a-InGaZnO (In:Ga:Zn = 10:1:1), In atom (bonded to 6 O; 2.90 Å from the defect) at interstitial H (charge +1; as a hydroxyl; nearest metals Ga at 2.4 Å, In at 2.6 Å, In at 2.8 Å, In at 2.9 Å and Zn at 3.2 Å)
functional: r2SCAN
remark: not checked against measurements; a learned potential made the glass; includes a lasting rearrangement of the glass; without the cell's charged background, about 0.2 eV higher per unit of positive charge; with the core hole its sign may differ
initial-state In 1s core-level binding energy shift relative to the In average in the defect-free film: -0.74 eV
ΔE_B(In 1s, initial state) with respect to the same site in the defect-free cell: -0.32 eV

amorphous In-Ga oxide (In:Ga = 1:1), In atom (bonded to 5 O and 1 H; to 5 O without the defect; 2.14 Å from the defect) at interstitial H (charge -1; as H on metal; nearest metals Ga at 1.8 Å, In at 2.1 Å, In at 2.3 Å, In at 3.0 Å and Ga at 3.3 Å)
functional: r2SCAN
remark: not checked against measurements; a learned potential made the glass; usually not the lowest form at this charge; without the cell's charged background, about 0.2 eV higher per unit of positive charge; with the core hole its sign may differ
initial-state In 1s core-level binding energy shift relative to the In average in the defect-free film: -0.04 eV
ΔE_B(In 1s, initial state) with respect to the same site in the defect-free cell: -0.03 eV

amorphous indium zinc oxide with an atomic In:Zn ratio of 2:1, In atom (bonded to 5 O and 1 H; to 5 O without the defect; 2.02 Å from the defect) at interstitial H (charge -1; as H on metal; nearest metals In at 1.9 Å, In at 2.0 Å, Zn at 2.9 Å, In at 3.1 Å and In at 3.1 Å)
functional: r2SCAN
remark: not checked against measurements; a learned potential made the glass; usually not the lowest form at this charge; without the cell's charged background, about 0.2 eV higher per unit of positive charge; with the core hole its sign may differ
initial-state In 1s core-level binding energy shift relative to the In average in the defect-free film: -0.21 eV
ΔE_B(In 1s, initial state) with respect to the same site in the defect-free cell: -0.06 eV

a-InGaZnO4 (low density, 4.75 g/cc), In atom (bonded to 5 O; 3.60 Å from the defect) at an O vacancy with one H 4.1 Å away (charge +1; as H on metal; the missing O was bonded to 2 Ga and 1 Zn; the metals nearest to the vacant site are Zn at 2.0 Å, Ga at 2.5 Å, Ga at 3.3 Å, In at 3.6 Å and In at 3.7 Å)
functional: r2SCAN
remark: not checked against measurements; a learned potential made the glass; includes a lasting rearrangement of the glass; without the cell's charged background, about 0.2 eV higher per unit of positive charge; with the core hole its sign may differ
initial-state In 1s core-level binding energy shift relative to the In average in the defect-free film: 0.31 eV
ΔE_B(In 1s, initial state) with respect to the same site in the defect-free cell: -0.21 eV

amorphous In-Ga oxide (In:Ga = 1:2), In atom (bonded to 6 O; 3.02 Å from the defect) at interstitial H (charge +1; as a hydroxyl; nearest metals Ga at 2.4 Å, In at 2.6 Å, In at 2.7 Å, In at 3.0 Å and Ga at 3.1 Å)
functional: r2SCAN
remark: not checked against measurements; a learned potential made the glass; without the cell's charged background, about 0.2 eV higher per unit of positive charge; with the core hole its sign may differ
initial-state In 1s core-level binding energy shift relative to the In average in the defect-free film: -0.42 eV
ΔE_B(In 1s, initial state) with respect to the same site in the defect-free cell: -0.14 eV

a-InGaZnO (In:Ga:Zn = 2:3:1), In atom (bonded to 6 O; 3.30 Å from the defect) at an O vacancy with one H 5.5 Å away (charge +1; as H on metal; the missing O was bonded to 1 In and 2 Ga; the metals nearest to the vacant site are Ga at 1.8 Å, Ga at 2.1 Å, In at 2.3 Å, Ga at 2.8 Å and Ga at 3.3 Å)
functional: r2SCAN
remark: not checked against measurements; a learned potential made the glass; without the cell's charged background, about 0.2 eV higher per unit of positive charge; with the core hole its sign may differ
initial-state In 1s core-level binding energy shift relative to the In average in the defect-free film: 0.11 eV
ΔE_B(In 1s, initial state) with respect to the same site in the defect-free cell: 0.07 eV

a-InGaZnO (In:Ga:Zn = 3:1:1), In atom (bonded to 6 O; 3.52 Å from the defect) at an O vacancy holding one H (charge -1; as H on metal; the missing O was bonded to 2 In and 2 Zn; nearest metals Zn at 1.7 Å, In at 2.2 Å, Zn at 2.3 Å, In at 2.6 Å and Zn at 3.7 Å)
functional: r2SCAN
remark: not checked against measurements; a learned potential made the glass; it may ionize in a larger cell; metals trap two of the electrons, and in HSE06 such forms are almost never as stable as charge +1; without the cell's charged background, about 0.2 eV higher per unit of positive charge; with the core hole its sign may differ
initial-state In 1s core-level binding energy shift relative to the In average in the defect-free film: -0.31 eV
ΔE_B(In 1s, initial state) with respect to the same site in the defect-free cell: -0.39 eV

amorphous In2O3, In atom (bonded to 5 O; 3.35 Å from the defect) at interstitial H (charge -1; as H on metal; nearest metals In at 1.9 Å, In at 2.0 Å, In at 2.8 Å, In at 3.3 Å and In at 3.6 Å)
functional: r2SCAN
remark: not checked against measurements; a learned potential made the glass; usually not the lowest form at this charge; without the cell's charged background, about 0.2 eV higher per unit of positive charge; with the core hole its sign may differ
initial-state In 1s core-level binding energy shift relative to the In average in the defect-free film: -0.23 eV
ΔE_B(In 1s, initial state) with respect to the same site in the defect-free cell: 0.01 eV

amorphous In-Zn oxide (In:Zn = 5:1), In atom (bonded to 5 O; to 6 O without the defect; 2.44 Å from the defect) at an O vacancy holding one H (charge +1; as H on metal; the missing O was bonded to 3 In; nearest metals In at 2.1 Å, In at 2.3 Å, In at 2.4 Å, Zn at 3.1 Å and In at 3.8 Å)
functional: r2SCAN
remark: not checked against measurements; a learned potential made the glass; without the cell's charged background, about 0.2 eV higher per unit of positive charge; with the core hole its sign may differ
initial-state In 1s core-level binding energy shift relative to the In average in the defect-free film: 0.37 eV
ΔE_B(In 1s, initial state) with respect to the same site in the defect-free cell: 0.36 eV

a-InGaZnO (In:Ga:Zn = 2:1:2), In atom (bonded to 5 O; to 6 O without the defect; 3.45 Å from the defect) at interstitial H (charge -1; as a hydroxyl; nearest metals Zn at 2.5 Å, In at 2.8 Å, In at 3.0 Å, In at 3.1 Å and Zn at 3.2 Å)
functional: r2SCAN
remark: not checked against measurements; a learned potential made the glass; metals trap two of the electrons, and in HSE06 such forms are almost never as stable as charge +1; without the cell's charged background, about 0.2 eV higher per unit of positive charge; with the core hole its sign may differ
initial-state In 1s core-level binding energy shift relative to the In average in the defect-free film: -0.42 eV
ΔE_B(In 1s, initial state) with respect to the same site in the defect-free cell: 0.12 eV

a-InGaZnO (In:Ga:Zn = 2:1:3), In atom (bonded to 6 O; 3.64 Å from the defect) at interstitial H (charge +1; as a hydroxyl; nearest metals In at 2.6 Å, Ga at 2.6 Å, In at 2.7 Å, In at 3.1 Å and In at 3.2 Å)
functional: r2SCAN
remark: not checked against measurements; a learned potential made the glass; includes a lasting rearrangement of the glass; without the cell's charged background, about 0.2 eV higher per unit of positive charge; with the core hole its sign may differ
initial-state In 1s core-level binding energy shift relative to the In average in the defect-free film: -0.35 eV
ΔE_B(In 1s, initial state) with respect to the same site in the defect-free cell: -0.01 eV

amorphous indium zinc oxide with an atomic In:Zn ratio of 1:1, In atom (bonded to 5 O; 2.59 Å from the defect) at interstitial H (charge -1; as a hydroxyl; nearest metals Zn at 2.5 Å, In at 2.6 Å, In at 2.8 Å, Zn at 2.8 Å and In at 3.5 Å)
functional: r2SCAN
remark: not checked against measurements; a learned potential made the glass; it may ionize in a larger cell; metals trap two of the electrons, and in HSE06 such forms are almost never as stable as charge +1; includes a lasting rearrangement of the glass; without the cell's charged background, about 0.2 eV higher per unit of positive charge; with the core hole its sign may differ
initial-state In 1s core-level binding energy shift relative to the In average in the defect-free film: 0.22 eV
ΔE_B(In 1s, initial state) with respect to the same site in the defect-free cell: 0.32 eV